Formula  Symmetry  Case  Method  Remark  Result
dried amorphous SiO2, with strained, exposed Si and 1.4 free OH per nm²  -  C atom (bonded to H and 2 N; C-N 1.33 Å) of intact adsorbed 1,2,4-triazole, coverage 0.69 per nm²  r2SCAN ΔSCF on r2SCAN+rVV10 geometries  not checked against measurements; one small patch, and a learned potential made the glass; the surface is metastable, as it has a lower form  initial-state part of the C 1s shift (relative to C bonded to H and 2 N in gaseous triazole, 1.32 and 1.34 Å from its heavy neighbours) 2.49 eV
gaseous SnF3Br⁺  -  doublet, cation of: bromotrifluorotin  ωB97X-D3(BJ)  -  q$_{Hirshfeld}$(Sn) 1.03 e; Hirshfeld (stockholder) charge of each F atom -0.18 e; q$_{Hirshfeld}$(Br) 0.52 e; Hirshfeld N$_α$ − N$_β$ for the Sn atom 0.03; Hirshfeld spin on each F 0.00; Hirshfeld N$_α$ − N$_β$ for the Br atom 0.97
bare Rh(111) surface  -  N atom (in C6H18N3Sn; bonded to 2 C and Sn) of reacted Sn(NMe2)4 (split into C6H18N3Sn (on Rh) and C2H6N (on Rh)), adsorbate coverage of 1.01 per nm²  r2SCAN+rVV10  other products may be lower  shortest N–C bond length 1.44 Å; largest bond length d(N–C) 1.45 Å; d_N-Sn 2.07 Å; height relative to the topmost heavy atom of the surface before adsorption 4.3 Å
free-standing (100) slab of polar orthorhombic (Pca21) ZrO$_2$ with 6 cation layers  -  bulk P ∥ c, 2×1 cell, adsorbate-free  r2SCAN+rVV10  not checked against measurements; the k-mesh can miss a band edge  E$_{vac}$ − E$_{VBM}$ averaged over both surfaces 7.57 eV; depth of the conduction band minimum below the vacuum level, averaged over both faces 3.57 eV; calculated band-gap energy (counting any surface states) 4.01 eV
loss of one H atom from adsorbed RuH(PF$_2$) to the Ru(0001) surface, leaving Ru(PF$_2$)* and H*  -  -  harmonic transition-state theory on optB88-vdW//rev-vdW-DF2  the same calculation in rev-vdW-DF2 missed its lab check on barriers  log10 of the forward rate constant in s⁻¹ at 200 °C 11.6; log10 of the forward rate constant in s⁻¹ at 300 °C 11.9; log10 of the forward rate constant in s⁻¹ at 400 °C 12.1; log10 of the reverse rate constant in s⁻¹ at 300 °C, per site at unit coverages 12.4
Mo  Im-3m  F trapped at a vacancy, F next to 5 Mo, including the vacancy's formation, F taken from HF with release of H2  r2SCAN  not checked against measurements  energy of solution ΔE$_{sol}$ (ZPE not included) 3.87 eV; zero-point-corrected energy of solution ΔE$_{sol}$ 3.80 eV
Si0.5Ge0.5(100)-(2×1), with one H on each dimer atom, then modified (H replaced by F: 3.3 per nm²)  -  recoil ejection of SiF from the surface, 1.22 nm² cell, 0 K, one simulation of a 7.502 eV kick along the outward normal to the whole SiF unit, which is anchored by 3 Si-Ge bonds and whose Si sits 1.52 Å below the top atom  r2SCAN molecular dynamics  -  restoring force on SiF at 107.8 fs 0.58 eV/Å; restoring force on SiF at 134.8 fs 0.44 eV/Å; restoring force on SiF at 166.3 fs 0.31 eV/Å
gaseous WOCl4(PMe3)  -  name: tetrachlorooxo(trimethylphosphine)tungsten  ωB97X-D3(BJ)  -  zero-point vibrational energy (ZPVE) 3.412 eV
AlH$_3$(N(CH$_3$)$_3$) adsorption on Al/Sc-terminated Al$_3$Sc(111)  -  -  rev-vdW-DF2  this method missed its lab check; some starts fell apart, so it may be short-lived  adsorption energy (negative values indicate binding) -1.50 eV; energy of formation from Al(s), CH$_4$(g), NH$_3$(g) and H$_2$(g) 1.10 eV
amorphous multicomponent oxide with In, Ga and Zn cations in a mole ratio of 5:1:6  -  Zn atom (bonded to 3 O at 1.89 to 1.92 Å), defect-free quenched configuration #1  r2SCAN with semicore states  such values missed their lab check; a learned potential made the glass  ⁶⁷Zn quadrupolar coupling constant C_Q 52.3 MHz
corundum (Al$_2$O$_3$)  -  W$_{\mathrm{Al}}$ center, global-minimum configuration found for each charge state  HSE06  not checked against measurements  (+/2+) level relative to the valence band maximum 3.16 eV; rate of change with pressure of E$_T$ − E$_V$ for the (+2/+1) level -4 meV/GPa; ∂(E$_{CBM}$ − ε(+2/+1))/∂P 55 meV/GPa
hydroxylated HfO$_2$ (monoclinic) ($\bar{1}$11), 2.3 terminal + 2.3 bridging OH/nm^2  -  reaction O-H* + SiH2(NEt2)2 → O-SiH2(NEt2)* + HNEt2 (first ligand exchange), slab model with a 1.31 nm² lateral cell  RPBE//r2SCAN+rVV10  r2SCAN+rVV10 missed its lab check on barriers; a barrierless path may exist; a higher saddle may lie on the way; a lower path may exist; the reference surface relaxed to a lower form  activation barrier relative to the adsorbed state 0.55 eV; transition state energy with respect to the isolated reactants 1.25 eV; E$_a$,overall incl. desorption (largest energy increase from any state to a later one) 1.25 eV